crystal, case, method, remark, result
CF₄ adsorption on fluorinated rutile-phase SnO₂(110) (4.7 F_t and 4.7 F_br per nm²), "adsorbed as the whole molecule, 0.78 per square nanometre", r2SCAN+rVV10, -, surface preparation energy (distortion to the adsorption geometry) 0.00 eV; ΔE_def of the adsorbate 0.00 eV; interaction energy of the deformed adsorbate and surface -0.25 eV; dispersion component of the adsorption energy from the nonlocal correlation functional -0.16 eV; ZPE change on adsorption 0.02 eV; top harmonic vibrational wavenumber of the adsorbate 1259 cm-1
CoCp2 adsorbed on bare β-Si3N4(0001), "coverage 0.67 per nm², intact", r2SCAN+rVV10, "partly dissociated, with a bond stretched by over 18%; the surface is metastable, as it has a lower form", surface preparation energy (distortion to the adsorption geometry) 2.40 eV; ΔE_def of the adsorbate 6.15 eV; interaction energy of the deformed adsorbate and surface -12.75 eV; dispersion component of the adsorption energy from the nonlocal correlation functional -0.75 eV
"MeOH adsorbed on zinc-blende ZnS(110), with one H2S for each top Zn, a third of them split into SH and H", "adsorbed as the whole molecule, 0.82 per square nanometre", r2SCAN+rVV10, "the surface is metastable, as it has a lower form", surface preparation energy (distortion to the adsorption geometry) 0.13 eV; ΔE_def of the adsorbate 0.02 eV; interaction energy of the deformed adsorbate and surface -0.76 eV; dispersion component of the adsorption energy from the nonlocal correlation functional -0.14 eV; ZPE change on adsorption 0.04 eV; top harmonic vibrational wavenumber of the adsorbate 3377 cm-1
"ZrCl₄ on the GaN(101̄0) surface, terminated by F on the outermost Ga and H on the outermost N, one per atom", "adsorbed as the whole molecule, 1.01 per square nanometre", r2SCAN+rVV10, "at best metastable, as a reacted form is lower in r2SCAN+rVV10", surface preparation energy (distortion to the adsorption geometry) 0.23 eV; ΔE_def of the adsorbate 0.76 eV; interaction energy of the deformed adsorbate and surface -2.67 eV; dispersion component of the adsorption energy from the nonlocal correlation functional -0.48 eV; ZPE change on adsorption 0.03 eV; top harmonic vibrational wavenumber of the adsorbate 404 cm-1
adsorbed MoCl₅ on bare Pd(111), "adsorbed as the whole molecule, 0.95 per square nanometre", r2SCAN+rVV10, -, surface preparation energy (distortion to the adsorption geometry) 0.08 eV; ΔE_def of the adsorbate 2.05 eV; interaction energy of the deformed adsorbate and surface -6.14 eV; dispersion component of the adsorption energy from the nonlocal correlation functional -0.94 eV; ZPE change on adsorption 0.00 eV; top harmonic vibrational wavenumber of the adsorbate 369 cm-1
adsorbed CO on bare Ru(101̄0), "adsorbed as the whole molecule, 1.09 per square nanometre", r2SCAN+rVV10, -, surface preparation energy (distortion to the adsorption geometry) 0.07 eV; ΔE_def of the adsorbate 0.04 eV; interaction energy of the deformed adsorbate and surface -2.45 eV; dispersion component of the adsorption energy from the nonlocal correlation functional -0.14 eV; ZPE change on adsorption 0.07 eV; top harmonic vibrational wavenumber of the adsorbate 1991 cm-1
SiF₄ adsorbate on the Ti-terminated face of bare TiN(111), "adsorbed as the whole molecule, 1.08 per square nanometre", r2SCAN+rVV10, "the slab's magnetism is unchecked; the slab's magnetism is probably much exaggerated; at best metastable, as a reacted form is lower in r2SCAN+rVV10", surface preparation energy (distortion to the adsorption geometry) 0.08 eV; ΔE_def of the adsorbate 3.79 eV; interaction energy of the deformed adsorbate and surface -5.36 eV; dispersion component of the adsorption energy from the nonlocal correlation functional -0.31 eV; ZPE change on adsorption -0.03 eV; top harmonic vibrational wavenumber of the adsorbate 920 cm-1
MoO₂Cl₂ on Ge(111) terminated by one H atom per surface Ge atom, "adsorbed as the whole molecule, 0.80 per square nanometre", r2SCAN+rVV10, -, surface preparation energy (distortion to the adsorption geometry) 0.01 eV; ΔE_def of the adsorbate 0.02 eV; interaction energy of the deformed adsorbate and surface -0.36 eV; dispersion component of the adsorption energy from the nonlocal correlation functional -0.25 eV; ZPE change on adsorption 0.01 eV; top harmonic vibrational wavenumber of the adsorbate 1027 cm-1
N₂H₄ on Si(110) terminated by one H atom per surface Si atom, "adsorbed as the whole molecule, 0.80 per square nanometre", r2SCAN+rVV10, -, surface preparation energy (distortion to the adsorption geometry) 0.02 eV; ΔE_def of the adsorbate 0.00 eV; interaction energy of the deformed adsorbate and surface -0.28 eV; dispersion component of the adsorption energy from the nonlocal correlation functional -0.13 eV; ZPE change on adsorption 0.03 eV; top harmonic vibrational wavenumber of the adsorbate 3545 cm-1
Mo(CO)6 adsorbed on bare Cu(100), "coverage 0.99 per nm², intact", r2SCAN+rVV10, "at best metastable, as a reacted form is lower in r2SCAN+rVV10", surface preparation energy (distortion to the adsorption geometry) 0.15 eV; ΔE_def of the adsorbate 2.08 eV; interaction energy of the deformed adsorbate and surface -3.14 eV; dispersion component of the adsorption energy from the nonlocal correlation functional -0.89 eV
"RuCp2 adsorbed on AlN(10-10), with one F on each top Al and one H on each top N", "adsorbed as the whole molecule, 1.08 per square nanometre", r2SCAN+rVV10, -, surface preparation energy (distortion to the adsorption geometry) 0.04 eV; ΔE_def of the adsorbate 0.01 eV; interaction energy of the deformed adsorbate and surface -0.61 eV; dispersion component of the adsorption energy from the nonlocal correlation functional -0.36 eV